Computed values

According to HSE06 on r2SCAN geometries, As on B's site at the coherent twin boundary on (111) in BN (F-43m) (a rotation twin, charge 0) (remark: not checked against measurements) has a segregation energy at the site closest to the fault plane (negative = bound) of -0.016 eV and a segregation energy at the lowest-energy site near the fault (negative = bound) of -0.080 eV.